DFT results

r2SCAN+D3(BJ) run on GaInSTe [P-3m1] finished: formation enthalpy = -0.48 eV atom⁻¹